DFT results

- CaRhGe in P2<sub>1</sub>/c: r2SCAN plasma frequency 2.48 eV, rms Fermi velocity 3.83 ×10⁵ m/s, resistivity times mean free path 32.6 ×10⁻¹⁶ Ω m², lowest plasma frequency 1.80 eV, highest plasma frequency 2.82 eV, resistivity times mean free path along best axis 26.1 ×10⁻¹⁶ Ω m²
- La<sub>3</sub>Pt<sub>2</sub> in R-3m: r2SCAN+rVV10 formation energy -0.93 eV/atom